Compound & Symmetry & System & Method & Remark & Result \\
\hline
Si5Ge3 & P-43m & uniaxial ε_[110] = -2.25%, ε⊥ = 0 & r2SCAN & - & energy relative to the unstrained cell 6.266 meV/atom; uniaxial stress, positive in tension -4.312 GPa \\
molybdenum ruthenium silicide (MoRuSi) & P-62m & - & r²SCAN+rVV10 & doubtful: it includes the strain energy of another functional's geometry & formation energy -0.34 eV per atom \\